{"compound": "La2Ni2GeAs", "space_group": "P-6m2", "system": "In substituting for Ge, 1 in 4", "method": "AM05", "density of states within about 0.4 eV of the Fermi level [states/eV per atom]": 0.777}
{"compound": "alpha-cesium tetraiodocadmate", "space_group": "No. 11", "system": "neutral iodine vacancy defect (Vac_I) (3-fold site), 28-atom cell", "method": "r2SCAN", "net spin moment of the cell [μB]": 1, "largest spin moment on one atom [μB]": 0.307}
{"compound": "NiAu4Cu5", "space_group": "P4/mmm", "system": "(110) surface, 4.1 Å film", "method": "HSE06", "calculated band gap [eV]": 0.00}
{"compound": "Sc₆In₂N", "space_group": "No. 225", "system": "(111) slab, 20.6 Å film", "method": "LDA", "calculated band gap [eV]": 0.00}